Computed values

r2SCAN+rVV10 run on W_2 on H-terminated Si(100)-(2×1), one H per dimer atom, lowest form found, including any reaction with the surface (remark: this method missed its lab check; it reacts with the surface, and a lower structure may well be missing) finished: energy per atom relative to the bulk metal = 3.08 eV, per-atom atomisation energy of the adsorbed cluster into gas-phase atoms, leaving the clean slab = 5.27 eV
PBEsol run on cluster of 3 Cu atoms on α-cristobalite SiO2(101) terminated by 2.4 OSi(CH3)3 and 2.4 OH groups per square nanometer, lowest form found, unreacted with the surface (remark: the same calculation in r2SCAN+rVV10 missed its lab check; may include a change of the surface itself; an atom lies within the surface) finished: energy per atom relative to the bulk metal = 2.19 eV, per-atom atomisation energy of the adsorbed cluster into gas-phase atoms, leaving the clean slab = 1.89 eV
r2SCAN+rVV10 run on a 3-atom Co cluster on TiN(111), with a full layer of NH in the places of the next N, lowest form found, unreacted with the surface (remark: this method missed its lab check; an idealized termination; the reference is hcp Co, though this method puts fcc lower) finished: energy per atom relative to the bulk metal = 1.52 eV
PBEsol run on Mo_4/m-HfO2(-111) (clean surface), lowest form found, unreacted with the surface (remark: the same calculation in r2SCAN+rVV10 missed its lab check) finished: energy per atom relative to the bulk metal = 2.60 eV, per-atom atomisation energy of the adsorbed cluster into gas-phase atoms, leaving the clean slab = 4.52 eV, energy required to break up into separate 2- and 2-atom clusters on the surface = 3.09 eV
PBEsol run on cluster of 4 Mo atoms on freestanding single-layer MoS2 with one S vacancy per 16 top-layer S sites, lowest form found, unreacted with the surface (remark: the same calculation in r2SCAN+rVV10 missed its lab check; rests on an intact structure that is metastable against reacting with the surface) finished: energy per atom relative to the bulk metal = 2.31 eV, per-atom atomisation energy of the adsorbed cluster into gas-phase atoms, leaving the clean slab = 4.81 eV
r2SCAN+rVV10 run on supported Co_2 cluster on bare β-phase Si3N4(0001), lowest form found, unreacted with the surface (remark: this method missed its lab check; the surface is metastable, as it has a lower form; the reference is hcp Co, though this method puts fcc lower) finished: energy per atom relative to the bulk metal = 0.50 eV